Simulation summary

formula  space group  case  functional  average displacement of first-nearest-neighbor atoms away from the defect site [Å]  maximum host-atom displacement Δr_max [Å]
MgZn₂SSe₂  I4̄m2  V_S⁰ center, simulation box of 54 atoms  HSE06 hybrid DFT  -0.144  0.636
Ta₂NbMoSe₈  Imm2  V_Ta⁰ center, simulation box of 24 atoms  r2SCAN+rVV10  0.045  0.107